Computed values

compound & symmetry & functional & lattice constant a [Å] & lattice constant c [Å] & density [g/cm³] & mean distance to the nearest neighbour [Å] \\
\hline
Cd4Se3Te & P3m1 & r2SCAN & 4.415 & 14.41 & 5.559 & 2.678 \\